AlO6ScV2 (R3, #146), substitutional Zn impurity at the Al site (Zn_Al), 1 out of 4 by r2SCAN+rVV10 (remark: doubtful: the run may have ended in a false, metastable or unconverged electronic or spin state) → DOS within ~0.4 eV of EF 0.310 states/eV per atom, highest spin magnetic moment among all atomic sites 1.665 μB
Rh2Ta3V3 (R32, #155), (10-10) surface plane, 8.0 Å thick layer by optB88-vdW → work function φ 3.9 eV
AcFePb2O6 (R3) by r²SCAN → highest spin magnetic moment among all atomic sites 4.034 μB
BaNbAs (P4/nmm), neutral Ba interstitial, 48-atom cell by HSE → DOS within ~0.4 eV of EF 0.399 states/eV per atom
Ga2AlAs2Sb (Pm), neutral Sb-on-As antisite (site 3 of 4), 24-atom cell, from the pure elements by r²SCAN → formation energy E_f 0.6 eV
AlCl6Sc (R3, #146), two-dimensional (2D) nanosheet, 1L by HSE → calculated band gap 5.4 eV
ClCuH3O3Zn (P21/m, #11), neutral O-site vacancy (VO) (site 1 of 2), cell size N_atoms = 36 by GGA-PBEsol → net spin magnetic moment per cell 2 μB, highest spin magnetic moment among all atomic sites 0.616 μB
Mg6PtAg2 (P-3m1) by SevenNet-l3i5 (machine-learned potential) → min. optical phonon freq. at Γ (imag. as negative) -25.93 cm⁻¹
HfTi2MoN4 (P2/m) by GGA-PBEsol → atomic volume 10 A^3/atom
RbNa2H3 (Immm) by GGA-PBEsol (remark: doubtful) → electron effective mass 0.64 m₀
Au4LaMgZn2 (R-3m, #166), (10-10) surface plane, 6.4 Å thick layer by r²SCAN → nearest-neighbor distance averaged over all atoms 2.711 Å, film thickness (nucleus to nucleus) 6.088 Å, separation of the closest pair of atoms 2.554 Å
ScZr4 (C2/m, #12), neutral Zr self-interstitial (Zr_i), Sc-rich limit, 30-atom supercell by GGA-PBEsol → formation energy E_f 2.7 eV
ordered PtS0.2Se1.8 (P3m1, #156), neutral Se-site vacancy (VSe) (site 9 of 9), cell size N_atoms = 60 by GAM → DOS within ~0.4 eV of EF 0.261 states/eV per atom
F2MgMnO8P2V (P-1, #2), neutral P-site vacancy (v_P), cell size N_atoms = 30 by vdW-DF-cx → net spin magnetic moment per cell 7 μB, highest spin magnetic moment among all atomic sites 3.267 μB
gamma-pentaniobium trisilicide, substitutional Mn impurity at the Nb site (MnNb) (8-fold site), 1 out of 20 by r²SCAN → unit-cell edge length a 7.534 Å, cell parameter along the c axis 5.222 Å, mean distance between the dopant and its 8 nearest neighbours 2.602 Å, change in average atomic volume -1.163 %
NiO6OsTl2 (Fm-3m, #225), substitutional Cr impurity at the Ni site (CrNi), 1 out of 4 by r²SCAN (remark: not the ground state; doubtful) → ΔE_sub -2.8 eV
Co2PtTe6 (P-31m), (11-20) surface, 10.0 Å film by PET-OMat-S (machine-learned potential) → surface energy 0.6 J/m²
Al4Ca3Pd4 (I-42m, #121) by r2SCAN+rVV10 → DOS within ~0.4 eV of EF 0.456 states/eV per atom
Co4TaW (P63mc, #186), (10-10) surface plane, 8.1 Å thick layer by PET-OMat-S (machine-learned potential) → surface energy 2.7 J/m²
AsPSe2Y4 (P2/m, #10) by HSE → DOS within ~0.4 eV of EF 0.270 states/eV per atom
ordered Ba0.5Sr0.5PdP (P-3m1, #164), substitutional Se impurity at the P site (SeP), 1 out of 8 by BEEF-vdW (remark: doubtful: it includes the strain energy of another functional's geometry) → ΔE_sub -0.9 eV
In2S5Zn2 (R3m, #160), two-dimensional (2D) nanosheet, 1L by rVV10 → enthalpy of formation -0.7 eV atom⁻¹
Y2PdGe (P21/m), (010) surface, 12.8 Å film by HSEsol (remark: doubtful: it includes the strain energy of another functional's geometry) → surface energy 1.4 J/m²
NaNiO2 (sodium nickel dioxide) (P21/c, #14), (010) surface plane, 6.0 Å thick layer by GGA-PBEsol → surface energy 1.1 J/m²